r2SCAN predicts that melt-quenched amorphous 26.8Ta₂O₅-37.9ZrO₂-31.4HfO₂-3.9Y₂O₃ (mol%) (remark: a learned potential made the glass) has a static dielectric constant of 21.340.

r2SCAN gives melt-quenched amorphous As₂₇S₃₉Se₃₄ (remark: a learned potential made the glass) a static dielectric constant of 10.081.